A free-standing 0.8 nm thick (0001) film of MoP [P-6m2] (5 atomic layers, both faces Mo-terminated, with 5.5 F atoms/nm² adsorbed in an ordered layer on the top face) was studied in PBEsol + non-self-consistent spin-orbit coupling on rescaled r2SCAN geometries, where its density of states at the Fermi energy per conductor atom equals 1.02 states/(eV atom).
Within rev-vdW-DF2, the reaction SiH2Br2* → SiH2Br* + Br* on Si-terminated Mo3Si(110) (remark: this method missed its lab check; it probably has a faster way to split) is found to have a forward activation barrier from the adsorbed reactant of 0.23 eV and a transition-state energy referenced to the vapor-phase reactant of -1.45 eV.